Calculated properties

| Compound | Symmetry | System | Theory | Remark | Result |
|---|---|---|---|---|---|
| Sc5Sb4S (110) surface | No. 139 | 11.4 Å slab | optB88-vdW | - | electronic density of states near the Fermi level (within about 0.2 eV) 0.280 states/eV per atom |
| Ag3CuAl3 | I4mm | - | r2SCAN+rVV10 | - | electronic density of states near the Fermi level (within about 0.2 eV) 0.241 states/eV per atom |
| LaCuIrGe2 (100) surface | No. 119 | 8.3 Å slab | HSE06 | - | electronic density of states near the Fermi level (within about 0.2 eV) 0.404 states/eV per atom |
| YAlSi | I41md | (110) surface, 4.3 Å film | SOGGA | - | electronic density of states near the Fermi level (within about 0.2 eV) 0.374 states/eV per atom |
| La3RhAu | - | (110) surface slab, thickness: approx. 12 Å, indexing: ordered cell, substitution: Ce for outermost La | PBEsol | - | electronic density of states near the Fermi level (within about 0.2 eV) 2.040 states/eV per atom; spin polarization near the Fermi level 48.06 %; maximum spin magnetic moment on a single atom 0.861 Bohr magnetons |
| CaNi4Si2 | I4/mcm | (101) surface, 12.7 Å film | MGGAC | - | electronic density of states near the Fermi level (within about 0.2 eV) 0.540 states/eV per atom |
| BaSnBi2 | - | (001) film, about 9 Å thick (on the ordered crystal's own axes), with Sb for the outermost Bi | r²SCAN | - | electronic density of states near the Fermi level (within about 0.2 eV) 0.334 states/eV per atom |
| Cu3Al | P3m1 | (11-20) surface, 5.3 Å film | HSE06 | - | electronic density of states near the Fermi level (within about 0.2 eV) 0.323 states/eV per atom |
| Mg3TiNi4 (110) surface | No. 123 | 4.2 Å slab | r²SCAN | - | electronic density of states near the Fermi level (within about 0.2 eV) 0.773 states/eV per atom |
| Mo2ReSe6 | No. 8 | - | r2SCAN+D3(BJ) | - | electronic density of states near the Fermi level (within about 0.2 eV) 0.430 states/eV per atom |
| Ti2Sn3S6Se4 | No. 12 | nanosheet, layer number N = 1 | TM | - | electronic density of states near the Fermi level (within about 0.2 eV) 0.177 states/eV per atom |
| CaPdGa2Ge (100) surface | No. 107 | 8.2 Å slab | PBEsol+SOC | - | electronic density of states near the Fermi level (within about 0.2 eV) 0.324 states/eV per atom |
| FeCo2Ni | No. 99 | - | PBEsol | - | electronic density of states near the Fermi level (within about 0.2 eV) 0.850 states/eV per atom; mean carrier speed at the Fermi energy 3.420 10⁵ m/s; spin polarization near the Fermi level -51.41 %; Voigt–Reuss–Hill shear modulus 105.9 GPa; Hill-averaged Young's modulus 274.0 GPa; single-crystal elastic constant C11 406.9 GPa |
| Co2NiCu2 (110) surface | No. 107 | 5.2 Å slab | HISS | doubtful: the cells may be in different spin or electronic states, so their differences needn't come from the stated change | electronic density of states near the Fermi level (within about 0.2 eV) 0.210 states/eV per atom; spin polarization near the Fermi level 9.36 %; maximum spin magnetic moment on a single atom 2.291 Bohr magnetons |
| Hf6In5Sb (010) surface | No. 65 | 19.8 Å slab | r2SCAN+SOC | - | electronic density of states near the Fermi level (within about 0.2 eV) 0.589 states/eV per atom |
| tetra-auricupride (AuCu) | - | (101) slab, 11.1 Å slab | PBEsol | - | electronic density of states near the Fermi level (within about 0.2 eV) 0.316 states/eV per atom |